{"formula": "Al3 As1 P1 Sb1", "sg": "P3m1, #156", "case": "at 8 GPa", "xc": "PBE+D2", "remark": "doubtful: the gap is so narrow that the bands may be inverted", "average electron effective mass [mₑ]": 0.32}
{"formula": "Al4 As3 P1", "sg": "Pmm2, #25", "xc": "MACE-MPA-0 (machine-learned potential)", "average volume per atom [Å3/atom]": 22.7}
{"formula": "Hf1 Si2 Zr1", "sg": "P21/c, #14", "xc": "PBEsol", "average volume per atom [Å3/atom]": 17.0}
{"formula": "As1 Li6 P1", "sg": "P-6m2, #187", "xc": "PBEsol", "average electron effective mass [mₑ]": 0.29}
{"formula": "rock-salt LaS", "xc": "PBEsol", "crystallographic density D_x [g/cm³]": 5.808, "average nearest-neighbor distance [Å]": 2.902, "a-axis length [Å]": 5.804, "mean distance between the lanthanum site and the 6 closest atoms [Å]": 2.902, "measured": "density 5.61 g/cm³ (x-ray), a = 5.84 Å (rock-salt)"}
{"formula": "Br1 Rb1", "sg": "Fm-3m, #225", "case": "on the lattice of KBr", "xc": "PBE", "average electron effective mass [mₑ]": 0.35}
{"formula": "Pt1 S4 W1", "sg": "P-6m2, #187", "case": "-2% biaxial strain in the (0001) plane", "xc": "PBEsol", "density of states N(E) averaged over approximately E_F ± 0.2 eV [states/eV per atom]": 0.571}
{"formula": "YTi2Co3Si3", "sg": "Amm2", "xc": "PBE", "average volume per atom [Å3/atom]": 14.2}
{"formula": "Ag1 Al2 Ni1", "sg": "R3m, #160", "case": "-3% biaxial strain in the (0001) plane", "xc": "r2SCAN", "density of states N(E) averaged over approximately E_F ± 0.2 eV [states/eV per atom]": 0.417, "mean carrier speed at the Fermi energy [10⁵ m/s]": 5.688}
{"formula": "HfZr2TiN4", "sg": "Imm2", "xc": "PET-MAD-S 1.6 (machine-learned potential)", "B_0 [GPa]": 236}
{"formula": "Ge2 Pb1 Si1", "sg": "P-4m2, #115", "case": "-2% uniaxial strain along [110]", "xc": "PBEsol", "mean transverse normal strain [%]": 0.696}
{"formula": "HgCd2O3", "sg": "Cm", "xc": "SevenNet-l3i5 (machine-learned potential)", "Voigt–Reuss–Hill shear modulus [GPa]": 14.64, "E_Hill [GPa]": 41.46, "Poisson's ratio ν_H in the Hill approximation": 0.416, "longitudinal sound speed in the polycrystalline material [km/s]": 3.684, "polycrystalline transverse sound velocity [km/s]": 1.399, "Debye temperature from elastic constants [K]": 182.0}